First-principles data

r²SCAN on r²SCAN+rVV10 geometries run on amorphous Si44O66 cell representing SiOₓ at x = 1.5, one H2O molecule, at one cell's bottleneck, in a ring of 7 Si and 6 O atoms, centred 1.92 Å from the nearest atom of the undisturbed glass, closest contact H to O 1.60 Å (remark: not checked against measurements; the glass is a bond-switching model) finished: Ea for permeation (highest transition state on the easiest route through the glass vs. the free gas) = 0.41 eV, diffusion energy barrier ΔE_diff (top of the easiest pathway through the glass, with the lowest-energy site as zero) = 0.87 eV
CCSD(T)//ωB97X-D3(BJ) run on electron-impact fragmentation of C2F3 gas into the anion CF2⁻ and the cation CF⁺, parent molecule: trifluorovinyl radical (remark: not checked against measurements) finished: Eth (thermochemical, 0 K) = 11.62 eV